First-principles data

LAK on r²SCAN geometries gives a Ga atom (bonded to 5 O; 2.53 Å from the defect) at interstitial H (charge +1; as a hydroxyl; nearest metals Ga at 2.5 Å, Ga at 2.5 Å, In at 2.7 Å, In at 2.7 Å and In at 3.0 Å) in a-InGaZnO4 model prepared by cooling at 3 K/ps (remark: such values missed their lab check; a learned potential made the glass) a quadrupole coupling C_Q of ⁷¹Ga of -10.9 MHz.